{"formula": "monoclinic LiAg2PuO4", "sg": "P2/m, No. 10", "xc": "HSE06", "calculated Eg^dir [eV]": 2.54}